First-principles data

Formula & System & Functional & Remark & Result \\
\hline
amorphous In-Ga-Zn oxide (In:Ga:Zn = 2:1:2) & O atom (bonded to 1 In, 1 Ga and 2 Zn; 3.13 Å from the defect) at an O vacancy (charge 0; the missing O was bonded to 1 Ga and 3 Zn; nearest metals Zn at 1.2 Å, Ga at 1.9 Å, Zn at 2.3 Å, Zn at 2.6 Å and Zn at 3.6 Å) & HSE06 on r2SCAN geometries & such values missed their lab check; a learned potential made the glass & ¹⁷O quadrupolar coupling constant C_Q -2.67 MHz \\
a-In–Ga–Zn–O with cation ratio In:Ga:Zn = 4:1:1 & O atom (bonded to 2 In and 2 Zn; 3.84 Å from the defect) at an O vacancy with one H 2.5 Å away (charge -1; as H on metal; the missing O was bonded to 4 In; the metals nearest to the vacant site are In at 1.9 Å, In at 2.0 Å, In at 2.0 Å, In at 2.4 Å and In at 3.7 Å) & r²SCAN & such values missed their lab check; a learned potential made the glass; the structure isn't a minimum in HSE06; it may ionize in a larger cell; metals trap two of the electrons, and in HSE06 such forms are almost never as stable as charge +1; includes a lasting rearrangement of the glass & ¹⁷O quadrupolar coupling constant C_Q 2.19 MHz; quadrupolar asymmetry 0.59 \\